First-principles data

the aqueous conversion of [LaF3(H2O)5] (distorted dodecahedral, singlet) to [LaF3(H2O)2] (square pyramidal, singlet) (balanced by liquid water) was studied in LC-ωPBE-D3(BJ)/SMD//B3LYP-D4 with no outer waters (remark: not checked against measurements), where its standard ΔG at 25 °C equals -29.9 kJ/mol. an isolated neutral Ag–Ba atom pair (lowest electronic state found) was studied in scalar-relativistic r2SCAN, where its E(next) − E(lowest) for the electron configurations found at R = 2.6 Å equals 0.54 eV. An In atom (bonded to 6 O; 3.75 Å from the defect) at interstitial H (charge -1; as a hydroxyl; nearest metals Ga at 2.4 Å, Zn at 2.6 Å, Zn at 2.8 Å, In at 2.9 Å and Ga at 3.0 Å) in amorphous In-Ga-Zn oxide (In:Ga:Zn = 4:2:3) was studied in DFT (r2SCAN) (remark: not checked against measurements; a learned potential made the glass; metals trap two of the electrons, and in HSE06 such forms are almost never as stable as charge +1; without the cell's charged background, about 0.2 eV higher per unit of positive charge; with the core hole its sign may differ), where its ΔEB(In 1s, initial state) with respect to the pristine-film In average equals -0.10 eV and its initial-state contribution to the In 1s binding energy shift, referenced to the same atom with no defect present equals -0.36 eV. Within detailed balance with unit sticking on optB88-vdW//rev-vdW-DF2, the C6H6 adsorbate on Cu(111) (remark: the same calculation in rev-vdW-DF2 missed its lab check on binding energies) is found to have a log10 of the desorption rate constant in s⁻¹ at 200 °C of 8.4, a log10 of the desorption rate constant in s⁻¹ at 300 °C of 9.4 and a log10 of the desorption rate constant in s⁻¹ at 400 °C of 10.2. Na2Ca2Ta3O10 in I4/mmm (r2SCAN structure) was studied in LAK, where its Fermi velocity averaged over the Fermi surface equals 6.48 ×10⁵ m/s. Within DFT (r2SCAN), a Ga atom (bonded to 4 O; 3.75 Å from the defect) at an O vacancy holding two H (charge +2; as one H on metal and a hydroxyl; the missing O was bonded to 3 Ga; nearest metals Ga at 1.8 Å, Ga at 1.9 Å, Ga at 2.2 Å, Ga at 3.4 Å and Ga at 3.7 Å) in amorphous Ga-Zn-O with Ga:Zn = 5:1 (remark: not checked against measurements; a learned potential made the glass; without the cell's charged background, about 0.2 eV higher per unit of positive charge; with the core hole its sign may differ) is found to have a ΔEB(Ga 1s, initial state) with respect to the pristine-film Ga average of 0.51 eV and an initial-state contribution to the Ga 1s binding energy shift, referenced to the same atom with no defect present of 0.17 eV. Within r2SCAN+rVV10, wurtzite Al0.83Sc0.17N with Y on 4.17% of the cation sites (stress-free, one quasi-random Al38Sc8Y2N48 cell, single domain) (remark: not checked against measurements) is found to have a piezoelectric constant e33 of 1.96 C m⁻², a piezoelectric constant e31 of -0.69 C m⁻², a piezoelectric constant e15 of -0.32 C m⁻² and an effective e31 of a clamped film of -1.59 C m⁻². an isolated neutral Pb–Bi atom pair (lowest electronic state found, relative to the separate atoms) was studied in scalar-relativistic ωB97M-V (remark: not checked against measurements), where its V(r = 1 Å) equals 456.1 eV and its V(r = 1.1 Å) equals 291.7 eV. an isolated neutral Sb–Re atom pair (lowest electronic state found, relative to the separate atoms) was studied in scalar-relativistic PBE0 (remark: not checked against measurements), where its V(r = 0.4 Å) equals 8336.6 eV, its V(r = 0.45 Å) equals 5767.8 eV, its V(r = 0.5 Å) equals 4122.3 eV, its V(r = 0.6 Å) equals 2258.3 eV, its V(r = 0.7 Å) equals 1293.0 eV and its V(r = 0.8 Å) equals 762.1 eV. layered hexagonal (held flat) Al0.75Sc0.25N with Gd on 8.33% of the cation sites (stress-free, one quasi-random Al32Sc12Gd4N48 cell) was studied in DFT (r2SCAN) (remark: not checked against measurements), where its lattice constant a equals 3.462 Å and its c-axis lattice constant equals 4.373 Å. Within PBE0-D3(BJ)//ωB97X-D3(BJ), gaseous Fe(CO)(NO) (name: carbonyl(nitrosyl)iron) (remark: not checked against measurements; a ground state's spin is unsure) is found to have an IP_ad of 7.27 eV. Within hybrid DFT (HSE06), interstitial H near the interface of amorphous HfO2 on amorphous Al2O3 (1.4 Å into the amorphous Al2O3 from interface 2, bonded to 1 O at charge +1, bonded to 2 Hf at charge -1) (remark: one site in one model; a metastable level; the H stays a proton, with its electrons on the stack's own atoms; not converged with the cell's size; its depth differs with its charge; this method missed its lab check; includes rebonding) is found to have a vertical transition level relative to the a-HfO2 valence band maximum, q = -1 → 0 of -0.04 eV, a Franck-Condon shift in the final state of the -1 → 0 charge transition of 1.98 eV and a ΔQ (0/-1) of 13.1 amu^½ Å. an isolated pair of neutral Zr and Xe atoms (lowest electronic state found, relative to the separate atoms) was studied in scalar-relativistic r2SCAN (remark: not checked against measurements; r2SCAN's free Zr atom has a configuration that isn't the lowest in CCSD(T)), where its V(r = 1.1 Å) equals 189.2 eV, its V(r = 1.2 Å) equals 131.6 eV, its V(r = 1.3 Å) equals 92.75 eV, its V(r = 1.4 Å) equals 65.30 eV, its V(r = 1.5 Å) equals 45.65 eV and its V(r = 1.6 Å) equals 32.05 eV. Within optB88-vdW//r2SCAN+rVV10, the reaction [C4H12NSi]* + Ru(tmm)(CO)3 → [C4H12NSi]Ru(tmm)(CO)2* + CO (Ru(tmm)(CO)3 = tricarbonyl(trimethylenemethane)ruthenium) at a full inhibitor layer of bis(dimethylamino)dimethylsilane (bound by SiMe2(NMe2)2 + H* → SiC4H12N* + C2H7N; 2.0 per nm²), less one molecule per cell, on β-Si3N4(0001) surface with OH and NH densities of 6.0 and 6.0 nm⁻², respectively (1.50 nm² cell) (remark: not checked against measurements; an unconfirmed saddle; the slab has a lower form) is found to have a transition-state level, with the zero of energy at the separated reactants of 1.48 eV and an Ea from the adsorbed state of 2.40 eV. the Rh vacancy on the Al/Rh-terminated (110) surface of CsCl-type RhAl (ideal cut) was studied in DFT (PBEsol) (remark: not checked against measurements), where its effective formation energy for the stoichiometric composition of the bulk at 300 °C, relative to that bulk equals 0.99 eV. non-polar orthorhombic (Pbcn) HfO2 (stress-free) was studied in DFT (PBEsol), where its shortest pseudocubic lattice parameter equals 4.905 Å, its middle pseudocubic lattice parameter equals 5.200 Å and its longest pseudocubic axis equals 5.715 Å. Within rev-vdW-DF2, Hf(N(CH3)2)3Cp(NH) adsorbed on Hf/N-terminated HfN(100) is found to have a d_min(Hf–N), adsorbate Hf to surface N of 2.43 Å, a minimum Hf-Hf bond length between adsorbate and surface of 3.40 Å, a d_min(N–Hf), adsorbate N to surface Hf of 2.10 Å, a largest Hf-N bond length inside the adsorbate of 2.81 Å, a largest C-N bond length inside the adsorbate of 1.47 Å and a largest Hf-C bond length inside the adsorbate of 2.62 Å. Within DFT (r2SCAN), an O atom (bonded to 1 In and 2 Ga; 2.17 Å from the defect) at interstitial H (charge -1; as a hydroxyl; nearest metals Ga at 2.2 Å, Zn at 2.4 Å, Ga at 2.4 Å, In at 2.9 Å and Ga at 3.0 Å) in amorphous InGaZnO4 (remark: not checked against measurements; a learned potential made the glass; metals trap two of the electrons, and in HSE06 such forms are almost never as stable as charge +1; includes a lasting rearrangement of the glass; without the cell's charged background, about 0.2 eV higher per unit of positive charge; with the core hole its sign may differ) is found to have a ΔEB(O 1s, initial state) with respect to the pristine-film O average of 0.43 eV and an initial-state contribution to the O 1s binding energy shift, referenced to the same atom with no defect present of 0.35 eV. a C adatom on bare GaN(10-10) was studied in rev-vdW-DF2 (remark: the same calculation in r2SCAN+rVV10 missed its lab check on barriers; the adatom is metastable, as it's lower once it enters or rearranges the surface), where its adatom migration barrier for hopping in the most favourable direction equals 2.533 eV and its activation energy for adatom hopping in the second easiest direction equals 3.113 eV. LaOs4As12 in Im-3 (r2SCAN structure) was studied in LAK + Boltzmann transport with a constant mean free path (remark: the same calculation in r2SCAN missed its lab check), where its effective carrier density derived from the magnitude of the averaged Hall coefficient at 295 K equals 0.342 ×10²² cm⁻³ and its Hall mobility per nanometre of carrier mean free path (T = 295 K) equals 5.56 cm²/(V s). Within DFT (PBEsol), the nonpolar orthorhombic Pbcn polymorph of Hf0.5Zr0.5O2 at an Sn cation fraction of 18.8% (stress-free, one quasi-random Hf13Zr13Sn6O64 cell) (remark: not checked against measurements) is found to have a relative energy with respect to the ferroelectric Pca2_1 phase of 18.5 meV per formula unit. Within rev-vdW-DF2, Mo(HBr)(NH)Br2 adsorbed on Mo/N-terminated β-Mo2N(001) (remark: some starts fell apart, so it may be short-lived) is found to have an internal Mo-N bond length of the adsorbate of 2.02 Å and an internal N-H bond length of the adsorbate of 1.03 Å. Within DFT (r2SCAN), V2AlC MAX phase in P63/mmc (r2SCAN structure) is found to have a ballistic-limit conductance per cross-sectional area, current crossing the (0001) plane of 0.332 ×10¹⁵ S/m², a ballistic-limit conductance per cross-sectional area, current crossing the (10-10) plane of 0.758 ×10¹⁵ S/m², a ballistic-limit conductance per cross-sectional area, current crossing the (11-20) plane of 0.757 ×10¹⁵ S/m² and a ballistic-limit conductance per cross-sectional area, current crossing the (10-11) plane of 0.749 ×10¹⁵ S/m². Within PBE0-D3(BJ)//ωB97X-D3(BJ), the gas-phase ion-pair formation e⁻ + AlMe3(py) → AlMe3⁻ + pyridine⁺ + e⁻ (py: pyridine) (remark: not checked against measurements) is found to have a 0 K thermochemical threshold energy of 10.04 eV.